Relaxed structures from a DFT study of Nb on Hf's site next to interstitial N in HfO2 (P21/c)

They can include metastable forms, forms that only their symmetry keeps from distorting, and reference structures, such as a clean host or a free molecule. Many lattices were held, and may come from another functional. Learned potentials proposed many of the starting structures, and made any amorphous part.

A supercell with the defect (47 Hf, 1 N, 1 Nb and 96 O atoms, charge -1, net moment 1 μB), relaxed in HSE06:
145
Lattice="-4.2489 10.3633 -5.2169 4.2489 10.3633 5.2169 11.0918 -5.1816 -5.2374" pbc="T T T"
Hf 7.766 5.412 -8.938
O 6.177 6.521 -7.96
O 6.651 3.847 -7.736
O 6.661 9.035 -7.736
O 8.48 0.867 -7.037
O 3.366 6.05 -7.029
O 8.477 6.053 -7.047
O 8.446 11.23 -7.01
Hf 5.087 4.964 -6.761
Hf 5.084 10.14 -6.752
Hf 7.304 2.379 -6.315
Hf 2.186 7.552 -6.303
Hf 7.299 7.553 -6.314
O 9.023 -1.725 -6.042
O 3.91 3.46 -6.031
O 9.017 3.466 -6.04
O -1.187 8.62 -6.031
O 3.913 8.629 -6.032
O 9.008 8.648 -6.034
O 10.828 1.265 -5.355
O 0.65 11.579 -5.357
O 10.866 -3.924 -5.347
O 5.738 1.255 -5.343
O 0.623 6.428 -5.339
O 5.734 6.434 -5.346
O 10.845 6.446 -5.344
O 5.752 11.608 -5.337
O 10.857 11.634 -5.321
O 6.218 3.926 -5.13
O 1.108 9.094 -5.106
O 6.216 9.101 -5.115
O -2.116 12.043 -4.455
O 2.965 12.051 -4.453
O 8.039 1.727 -4.426
O 2.92 6.913 -4.405
O 8.04 6.905 -4.431
O 8.048 12.099 -4.412
Hf 9.774 -2.378 -4.163
Hf 9.751 2.826 -4.156
Nb -0.401 13.196 -4.242
Hf 4.646 2.819 -4.135
Hf -0.453 7.979 -4.138
Hf 4.644 7.989 -4.136
Hf 9.758 7.986 -4.145
Hf 4.636 13.176 -4.15
Hf 9.774 13.178 -4.149
Hf 6.875 0.204 -3.71
Hf 11.92 0.255 -3.716
Hf 1.764 5.387 -3.693
Hf 6.853 5.394 -3.701
Hf 11.989 5.404 -3.711
Hf 1.746 10.601 -3.705
Hf 6.87 10.585 -3.703
Hf 11.987 10.583 -3.703
Hf 6.87 15.761 -3.699
O 8.607 -0.874 -3.437
O 8.592 4.327 -3.436
O 3.496 4.351 -3.428
O -1.636 9.475 -3.409
O 3.47 9.491 -3.415
O 8.593 9.501 -3.425
O 3.458 14.67 -3.43
O 8.591 14.681 -3.424
O 5.311 1.325 -2.745
O 10.383 1.355 -2.725
O 0.195 6.512 -2.722
O 5.304 6.515 -2.731
O 10.422 6.521 -2.737
O 0.182 11.682 -2.714
O 5.307 11.703 -2.732
O 10.42 11.702 -2.729
O 5.307 16.875 -2.73
O 5.785 -1.347 -2.506
O 0.678 3.841 -2.504
O 5.795 3.845 -2.54
O 10.904 3.854 -2.515
O 0.674 9.023 -2.497
O 5.785 9.033 -2.509
O 10.896 9.03 -2.505
O 0.703 14.216 -2.468
O 5.779 14.213 -2.505
O 2.467 0.79 -1.812
O 7.621 0.83 -1.832
O 2.475 6.016 -1.764
O 7.621 6.046 -1.823
O 12.73 6.054 -1.824
O 2.507 11.247 -1.821
O 7.608 11.229 -1.807
O 2.48 16.408 -1.824
Hf 4.19 15.329 -1.553
Hf 4.219 -0.23 -1.539
Hf 4.201 4.948 -1.473
Hf -0.888 4.957 -1.532
Hf 9.334 4.962 -1.542
Hf 4.216 10.148 -1.54
Hf -0.887 10.161 -1.537
Hf 9.333 10.151 -1.533
Hf -0.907 15.329 -1.481
Hf 1.356 2.351 -1.1
Hf 6.455 2.363 -1.124
Hf 11.55 2.381 -1.087
Hf 1.322 7.563 -1.078
Hf 6.453 7.553 -1.098
Hf 11.551 7.557 -1.095
Hf 1.313 12.737 -1.1
Hf 6.434 12.746 -1.09
Hf 1.327 17.919 -1.087
O 3.154 3.264 -0.993
O 8.209 3.418 -0.854
O 13.277 3.466 -0.819
O 3.041 8.639 -0.81
O 8.171 8.638 -0.816
O 3.041 13.822 -0.805
O 4.922 6.495 -0.153
O 9.99 6.433 -0.127
O 4.869 11.625 -0.126
O 5.532 3.863 0.017
O 0.24 3.934 0.095
O 10.472 3.931 0.108
O 0.232 9.121 0.107
O 5.347 9.121 0.101
O 10.471 9.101 0.1
O 0.23 14.288 0.131
O 5.352 14.288 0.106
O 0.247 19.479 0.11
O 7.177 6.889 0.8
O 12.3 6.9 0.786
O 2.011 6.966 0.841
O 2.067 12.085 0.798
O 7.17 12.102 0.809
O 2.078 17.255 0.799
O 3.607 4.814 0.892
Hf 3.784 7.991 1.083
Hf 8.88 7.968 1.07
Hf 3.787 13.169 1.071
Hf 5.907 5.363 1.507
Hf 6.007 10.572 1.511
N 2.612 4.317 1.789
O 2.623 9.512 1.801
O 7.735 9.497 1.776
O 2.612 14.671 1.807
O 4.426 6.569 2.544
O 4.443 11.703 2.49
O 4.921 9.04 2.711
Hf 3.362 10.151 3.69
